Calculated properties

Crystal	Symmetry	Theory	Remark	Mean distance from the Li site to its 6 nearest neighbours [Å]
TlLiRb<sub>2</sub>I<sub>4</sub>	P2/m, monoclinic	HSE	-	3.260
BiMg<sub>2</sub>Li<sub>3</sub>O<sub>6</sub>	C2/m, monoclinic	r²SCAN	-	2.197
LiTeF<sub>6</sub>	Fm-3m, cubic	r²SCAN	doubtful	2.015
MnLiO<sub>2</sub>	P2/c, monoclinic	GGA-PBEsol	-	2.139